Computed values

Calculations on the (110) surface of AuIn (P4/mmm) (10.4 Å film) with revPBE+D3(BJ) yield a work function Φ of 4.0 eV.

With PBEsol, we obtain for the (010) surface of PdNiSi2 (Pmc21) (17.5 Å film) a work function Φ of 4.4 eV.

With PBE, we obtain for the (10-10) surface of WN (P63mc) (10.0 Å film) a work function Φ of 4.9 eV. Experimentally, WN (phase not stated) has a work function of 5 eV (capacitor top electrode material).

With PBEsol, we obtain for the (10-10) surface plane of Zr2TiN3 (P-3m1, No. 164) (10.9-Å-thick slab) a work function Φ of 3.6 eV.